* solid Al(C11H24N3)3 (C11H24N3 has SMILES CCN(CC)C(=NC(C)C)[N-]C(C)C), C2/c molecular solid, 2 f.u. in each primitive cell, hypothetical packing borrowed from the analogous indium compound: rev-vdW-DF2 average aluminum–nitrogen bond length 2.036 Å, closest intermolecular H···H contact 2.17 Å, shortest intermolecular d(C···H) 2.79 Å, closest intermolecular C···C contact 3.68 Å
* solid Al2(tBu)4(CH5N2)2 (CH5N2 has SMILES C[N-]N), molecular crystal, space group P21/c, 2 formula units per primitive cell, an ordered model of a disordered crystal: rev-vdW-DF2 average aluminum–nitrogen bond length 1.951 Å, average aluminum–carbon bond length 2.022 Å, shortest intermolecular d(C···H) 2.83 Å, closest intermolecular H···H contact 2.30 Å, closest intermolecular C···C contact 3.48 Å
* solid Al2(C9H10NO)2(Me)4 (C9H10NO has SMILES [O-]C1CCCc2cccnc21), molecular crystal, space group C2, 1 formula unit per primitive cell, an ordered model of a disordered crystal: rev-vdW-DF2 average aluminum–nitrogen bond length 2.141 Å, average aluminum–oxygen bond length 1.923 Å, average aluminum–carbon bond length 2.001 Å, shortest intermolecular d(C···H) 2.68 Å, closest intermolecular H···H contact 2.21 Å, shortest intermolecular d(N···H) 2.85 Å
* solid Al(C9H15N2)(Me)2 (C9H15N2 has SMILES CC(C)(C)NCc1ccc[n-]1), molecular crystal in the P21/c structure, primitive cell of 4 formula units: rev-vdW-DF2 average aluminum–nitrogen bond length 1.972 Å, average aluminum–carbon bond length 1.976 Å, shortest intermolecular d(C···H) 2.29 Å, shortest intermolecular d(N···H) 2.69 Å, closest intermolecular H···H contact 2.30 Å, shortest intermolecular d(Al···C) 4.26 Å
* solid Al(C14H26N3)(Et)2 (C14H26N3 has SMILES CC(C)(C)NCc1ccc(CNC(C)(C)C)[n-]1), molecular crystal in the P21/c structure, primitive cell of 4 formula units: rev-vdW-DF2 average aluminum–nitrogen bond length 2.016 Å, average aluminum–carbon bond length 1.988 Å, shortest intermolecular d(C···H) 2.47 Å, closest intermolecular H···H contact 2.14 Å, closest intermolecular C···C contact 3.59 Å, shortest intermolecular d(Al···C) 4.24 Å
* solid Al6(C3H7N)6H6 (C3H7N has SMILES CC(C)[N-2]), molecular crystal in the P-1 structure, primitive cell of 4 formula units: rev-vdW-DF2 average aluminum–nitrogen bond length 1.930 Å, mean bridged Al-Al distance 2.708 Å, closest intermolecular H···H contact 2.15 Å, shortest intermolecular d(C···H) 2.90 Å, closest intermolecular C···C contact 3.55 Å
* solid Al(C10H18N3)H2 (C10H18N3 has SMILES CN(C)Cc1ccc(CN(C)C)[n-]1), molecular crystal in the P21/c structure, primitive cell of 4 formula units: rev-vdW-DF2 average aluminum–nitrogen bond length 2.120 Å, shortest intermolecular d(C···H) 2.57 Å, closest intermolecular H···H contact 2.13 Å, closest intermolecular C···C contact 3.44 Å, shortest intermolecular d(Al···C) 3.91 Å
* solid Al(C8H20N3)H2 (C8H20N3 has SMILES CN(C)CC[N-]CCN(C)C), molecular crystal, space group Pbcn, 4 formula units per primitive cell: rev-vdW-DF2 average aluminum–nitrogen bond length 2.071 Å, closest intermolecular H···H contact 2.07 Å, shortest intermolecular d(C···H) 2.83 Å, closest intermolecular C···C contact 3.50 Å
* solid Al(iPr-guan)3, P-1 molecular solid, 2 f.u. in each primitive cell, hypothetical packing borrowed from the analogous indium compound: rev-vdW-DF2 average aluminum–nitrogen bond length 2.037 Å, closest intermolecular H···H contact 2.17 Å, shortest intermolecular d(C···H) 2.83 Å, closest intermolecular C···C contact 3.64 Å